DFT results

amorphous InGaZnO4 with a low mass density of 5.53 g cm⁻³, O atom (of a hydroxyl; neighbours Zn at 1.94 Å (which has 4 O), Ga at 2.02 Å (5 O); H at 0.964 Å; 0.96 Å from the defect) at interstitial H (charge -1; as a hydroxyl; nearest metals Zn at 2.4 Å, Zn at 2.4 Å, Ga at 2.5 Å, In at 2.9 Å and Ga at 2.9 Å)
functional: LAK on r2SCAN geometries
remark: such values missed their lab check; a learned potential made the glass; metals trap two of the electrons, and in HSE06 such forms are almost never as stable as charge +1; includes a lasting rearrangement of the glass; the sign means little, as η is near 1
¹⁷O quadrupole coupling constant (C_Q): 6.45 MHz
asymmetry parameter η of the electric field gradient tensor: 0.95

amorphous InZnO_x (In/Zn = 1/3), O atom (bonded to 2 In and 2 Zn; to 2 In and 1 Zn without the defect; 2.94 Å from the defect) at interstitial H (charge +1; as a hydroxyl; nearest metals Zn at 2.5 Å, Zn at 2.5 Å, Zn at 2.6 Å, Zn at 2.6 Å and Zn at 2.6 Å)
functional: HSE06 on r2SCAN geometries
remark: such values missed their lab check; a learned potential made the glass; includes a lasting rearrangement of the glass; the sign means little, as η is near 1
¹⁷O quadrupole coupling constant (C_Q): -3.47 MHz

amorphous In-Ga-Zn oxide (In:Ga:Zn = 5:1:3), O atom (bonded to 2 In and 2 Zn; 3.21 Å from the defect) at an O vacancy (charge +2; the missing O was bonded to 3 In; nearest metals In at 2.1 Å, In at 2.4 Å, In at 2.5 Å, Ga at 3.1 Å and Zn at 3.5 Å)
functional: LAK on r2SCAN geometries
remark: such values missed their lab check; a learned potential made the glass
¹⁷O quadrupole coupling constant (C_Q): -2.27 MHz

a-In–Ga–Zn–O with cation ratio In:Ga:Zn = 1:4:1, O atom (bonded to 1 In and 2 Ga; 3.60 Å from the defect) at interstitial H (charge -1; as H on metal; nearest metals Zn at 1.6 Å, Ga at 1.8 Å, Ga at 2.7 Å, Ga at 3.4 Å and Ga at 3.4 Å)
functional: LAK on r2SCAN geometries
remark: such values missed their lab check; a learned potential made the glass; usually not the lowest form at this charge
¹⁷O quadrupole coupling constant (C_Q): 3.84 MHz

a-In–Ga–Zn–O with cation ratio In:Ga:Zn = 1:3:2, O atom (bonded to 2 Ga and 1 Zn; 3.38 Å from the defect) at interstitial H (charge -1; as a hydroxyl; nearest metals Ga at 2.5 Å, Zn at 2.5 Å, Ga at 2.6 Å, In at 3.0 Å and Zn at 3.4 Å)
functional: r2SCAN
remark: such values missed their lab check; a learned potential made the glass; metals trap two of the electrons, and in HSE06 such forms are almost never as stable as charge +1
¹⁷O quadrupole coupling constant (C_Q): -6.41 MHz
asymmetry parameter η of the electric field gradient tensor: 0.67

a-In–Ga–Zn–O with cation ratio In:Ga:Zn = 2:1:1, O atom (bonded to 3 In and 1 Zn; to 2 In and 1 Zn without the defect; 2.76 Å from the defect) at an O vacancy (charge 0; the missing O was bonded to 2 In and 2 Zn; nearest metals In at 1.3 Å, In at 1.8 Å, Zn at 2.3 Å, Zn at 2.7 Å and Ga at 3.5 Å)
functional: LAK on r2SCAN geometries
remark: such values missed their lab check; a learned potential made the glass; includes a lasting rearrangement of the glass
¹⁷O quadrupole coupling constant (C_Q): -1.50 MHz

a-In–Ga–Zn–O with cation ratio In:Ga:Zn = 1:2:1, O atom (bonded to 2 In, 1 Ga and 1 Zn at 1.89 to 2.64 Å), defect-free, melt-quenched sample 4
functional: r2SCAN
remark: such values missed their lab check; a learned potential made the glass
¹⁷O quadrupole coupling constant (C_Q): 5.05 MHz
asymmetry parameter η of the electric field gradient tensor: 0.29

amorphous In-Ga-Zn oxide (In:Ga:Zn = 1:1:2), O atom (bonded to 1 In and 3 Zn; 2.99 Å from the defect) at interstitial H (charge +1; as a hydroxyl; nearest metals Zn at 2.2 Å, Zn at 2.4 Å, Zn at 2.5 Å, Ga at 2.5 Å and In at 2.7 Å)
functional: LAK on r2SCAN geometries
remark: such values missed their lab check; a learned potential made the glass; the sign means little, as η is near 1
¹⁷O quadrupole coupling constant (C_Q): -1.73 MHz

amorphous InGaO_x (In/Ga = 3/1), O atom (bonded to 1 In and 2 Ga; 3.84 Å from the defect) at interstitial H (charge -1; as a hydroxyl; nearest metals Ga at 2.4 Å, Ga at 2.5 Å, In at 2.7 Å, Ga at 2.8 Å and In at 3.0 Å)
functional: r2SCAN
remark: such values missed their lab check; a learned potential made the glass; it may ionize in a larger cell; metals trap two of the electrons, and in HSE06 such forms are almost never as stable as charge +1; includes a lasting rearrangement of the glass
¹⁷O quadrupole coupling constant (C_Q): 5.99 MHz
asymmetry parameter η of the electric field gradient tensor: 0.19

amorphous InGaO_x (In/Ga = 1/2), O atom (bonded to 2 In and 2 Ga at 1.86 to 2.36 Å), defect-free, melt-quenched sample 1
functional: r2SCAN with semicore states
remark: such values missed their lab check; a learned potential made the glass
¹⁷O quadrupole coupling constant (C_Q): -1.88 MHz

non-crystalline Ga2O3, O atom (bonded to 4 Ga; 2.87 Å from the defect) at an O vacancy (charge 0; the missing O was bonded to 2 Ga; nearest metals Ga at 1.3 Å, Ga at 1.6 Å, Ga at 3.0 Å, Ga at 3.5 Å and Ga at 3.7 Å)
functional: HSE06 on r2SCAN geometries
remark: such values missed their lab check; a learned potential made the glass; includes a lasting rearrangement of the glass; the sign means little, as η is near 1
¹⁷O quadrupole coupling constant (C_Q): 1.89 MHz

amorphous Ga-Zn oxide (Ga:Zn = 5:1), O atom (bonded to 2 Ga and 1 Zn; 3.61 Å from the defect) at interstitial H (charge -1; as H on metal; nearest metals Ga at 1.5 Å, Ga at 2.0 Å, Ga at 3.2 Å, Zn at 3.3 Å and Ga at 3.6 Å)
functional: r2SCAN
remark: such values missed their lab check; a learned potential made the glass; usually not the lowest form at this charge; includes a lasting rearrangement of the glass
¹⁷O quadrupole coupling constant (C_Q): 5.57 MHz
asymmetry parameter η of the electric field gradient tensor: 0.40

a-In–Ga–Zn–O with cation ratio In:Ga:Zn = 4:2:3, O atom (bonded to 2 Ga and 1 Zn; 2.85 Å from the defect) at an O vacancy holding one H (charge -1; as H on metal; the missing O was bonded to 2 In and 1 Ga; nearest metals In at 1.9 Å, In at 2.1 Å, Ga at 2.9 Å, In at 3.1 Å and Ga at 3.2 Å)
functional: HSE06 on r2SCAN geometries
remark: such values missed their lab check; a learned potential made the glass; it may ionize in a larger cell; metals trap two of the electrons, and in HSE06 such forms are almost never as stable as charge +1; includes a lasting rearrangement of the glass
¹⁷O quadrupole coupling constant (C_Q): 5.55 MHz